- amorphous Al2O3 film surface with an areal OH density of 7.2/nm², inhibitor layer of ethanethiol (bound by EtSH + OH* → C2H5S* + H2O), 1.11 nm² supercell, coverage of 0.9 molecules/nm²: r²SCAN+rVV10 (remark: one patch of a glass that a learned potential made; the slab has a lower form) mean length of the S-Al bonds to the surface 2.21 Å, mean Bader charge of a molecule's largest adsorbed fragment -0.80 e, change in the cell's dipole moment from the uninhibited surface (positive if its positive end points outward) -0.08 e Å